{"formula": "Rb5Br4I", "sg": "P4/mmm", "case": "at 1.5 GPa", "xc": "HSE06@PBE", "calculated direct gap Eg,dir [eV]": 4.806}
{"formula": "BC2N", "sg": "P222_1", "case": "-1% [001] uniaxial strain", "xc": "HSE06@PBE", "calculated direct gap Eg,dir [eV]": 3.279}
{"formula": "SiC (silicon carbide)", "sg": "P3m1", "experiment": "SiC (cubic, F-43m): smallest direct gap 6.0 eV (300 K)", "xc": "TASK", "calculated direct gap Eg,dir [eV]": 3.668}
{"formula": "InGaTe2", "case": "sheet", "xc": "HSEsol", "calculated direct gap Eg,dir [eV]": 1.843}
{"formula": "tetragonal strontium magnesium tungstate", "experiment": "optical gap 3.6 eV (onset of absorption, approximate)", "xc": "PBE0", "calculated direct gap Eg,dir [eV]": 5.128}
{"formula": "HfO2 (hafnium oxide)", "sg": "P3_121", "case": "sheared by +3% between the [11-20] and [1-100] axes", "experiment": "unstrained HfO2 (phase not stated): smallest direct gap 5.9 eV", "xc": "HSE06@PBE", "calculated direct gap Eg,dir [eV]": 6.122}
{"formula": "Sn2GeSi3N8", "sg": "Pm", "case": "ε = -3.6% along [001], all other strain components zero", "xc": "HSE06@PBE", "calculated direct gap Eg,dir [eV]": 3.479}
{"formula": "LaSb5O12", "sg": "R-3m", "xc": "PBE", "calculated direct gap Eg,dir [eV]": 3.412}